Computed values

compound	case	functional	remark	density of atomic contacts across the interface between film-side O and electrode-side Ru [per nm²]	shortest O(film)–Ru(electrode) distance [Å]	average O–Ru contact length (O in the film, Ru in the electrode) [Å]	density of atomic contacts across the interface between film-side Zr and electrode-side Ru [per nm²]	shortest Zr(film)–Ru(electrode) distance [Å]	average Zr–Ru contact length (Zr in the film, Ru in the electrode) [Å]
a shorted capacitor of polar (Pca21) Hf0.5Zr0.5O2 (111) between Ru(0001) electrodes	6 cation planes thick, ordered alloy, hcp Ru strained to fit the film, abrupt single-domain model, polarization counted from cubic fluorite, with 1 O added for each outermost cation at its top interface, polarized toward the top interface, at the interface that the polarization points away from	r2SCAN+rVV10	not checked against measurements	11.0	1.98	2.18	17.7	2.99	3.46